N on O's site in amorphous InGaZnO4 of low density (4.75 g/cm³), at an O site originally bonded to Zn at 1.95 Å, Zn at 2.00 Å, Zn at 2.05 Å, In at 2.06 Å / r2SCAN (remark: a learned potential made the glass; not checked against measurements, and a related check on crystals missed; the RPA puts such levels lower in energy; one site in one model) / transition level below conduction band (+1/-1): 0.54 eV
low quartz (SiO2), carbon atom occupying a silicon lattice site next to a carbon atom occupying a silicon lattice site (C_Si–C_Si), charge +1, spin 1/2, about C1 symmetry, nucleus: Si with 4 O at 1.60 to 1.66 Å, 1.66 Å from the atom with the most spin / r2SCAN on HSE06 geometries (remark: the isotropic part lacks core polarization) / isotropic ²⁹Si hyperfine coupling a: 42.5 MHz / axial ²⁹Si hyperfine coupling b (A∥ = a + 2b): -0.67 MHz
fluorinated monoclinic HfO2(-111), with 18.3 F per nm², one impact of a neutral 35 eV Ar atom, incident along the normal, aimed at a point 0.1 Å from the middle of the widest gap between the top atoms, on a line that passes 1.73 Å from F 1.0 Å above the top and 1.85 Å from F 0.3 Å above the top, slab at 0 K, depths below the host's highest atom, negative above it / r2SCAN molecular dynamics (remark: one trajectory, not a mean) / distance from the projectile to its nearest atom (at 1 fs): 3.41 Å / distance from the projectile to its nearest atom (at 6 fs): 2.87 Å / distance from the projectile to its nearest atom (at 11 fs): 2.39 Å / distance from the projectile to its nearest atom (at 16.1 fs): 2.04 Å / distance from the projectile to its nearest atom (at 21.5 fs): 1.84 Å / distance from the projectile to its nearest atom (at 26.7 fs): 1.53 Å